Simulation summary

amorphous Al$_{2}$O$_{3}$ with 7.2 OH/nm², full inhibitor layer of benzoic acid (bound by PhCOOH + OH* → C7H5O2* + H2O), 1.11 nm² cell, 4.5 molecules per nm² | rev-vdW-DF2//r2SCAN+rVV10 (remark: r2SCAN+rVV10 missed its lab check on layers' densities and losses; one patch of a glass that a learned potential made; the slab has a lower form) | mean reaction energy per molecule -0.57 eV | reaction energy of putting back the most weakly held molecule -0.54 eV
amorphous SiO$_{2}$ with 4.1 OH/nm², full inhibitor layer of hexanethiol (bound by HexSH + OH* → C6H13S* + H2O), 1.45 nm² cell, 3.4 molecules per nm² | r2SCAN+rVV10 (remark: this method missed its lab check on layers' densities and losses; one patch of a glass that a learned potential made; the full layer is unfavourable at 200 °C and 100 Pa; the slab has a lower form; this layer may not form) | mean reaction energy per molecule 0.26 eV | reaction energy of putting back the most weakly held molecule 0.35 eV